Calculated properties

Crystal & Space group & Case & Theory & Remark & Principal ²⁹Si hyperfine value (smallest in size) [MHz] & Principal ²⁹Si hyperfine value (middle in size) [MHz] & Principal ²⁹Si hyperfine value (largest in size) [MHz] \\
\hline
4H-silicon carbide & P6$_3$mc & O–Ga complex (O$_{C}$–Ga$_{Si}$), 4H polytype, charge 0, spin 1/2, on the hexagonal site of Si and the quasi-cubic site of C, about C1 symmetry, nucleus: Si with 4 C at 1.88 to 1.90 Å, 2.88 Å from the atom with the most spin & hybrid DFT (HSE06) & the isotropic part lacks core polarization & -49.1 & -50.7 & -56.0 \\
zircon-type hafnium orthosilicate & - & Si–B complex (Si$_{Hf}$–B$_{Si}$), charge 0, spin 1/2, about C1 symmetry, nucleus: Si with 4 O at 1.57 to 1.67 Å, 3.25 Å from the atom with the most spin & hybrid DFT (HSE06) & a lower, rearranged state exists; the isotropic part lacks core polarization & 0.85 & 2.06 & 2.15 \\
diamond cubic silicon & Fd$\bar{3}$m & Co–Ga complex (Co$_{i}$–Ga$_{Si}$), charge 0, spin 1, about C3v symmetry, nucleus: Si with 4 Si at 2.34 to 2.39 Å and 1 Co at 2.45 Å, 2.45 Å from the atom with the most spin, mean of 3 alike & hybrid DFT (HSE06) & the isotropic part lacks core polarization & -4.68 & -6.41 & -7.20 \\
zircon (ZrSiO$_4$) & - & H–La complex (H$_{i}$–La$_{Zr}$), charge +2, spin 1, about C1 symmetry, nucleus: Si with 4 O at 1.60 to 1.64 Å, 1.64 Å from the atom with the most spin & hybrid DFT (HSE06) & the defect's images may have set the spin's place; the isotropic part lacks core polarization & 13.9 & 14.8 & 15.0 \\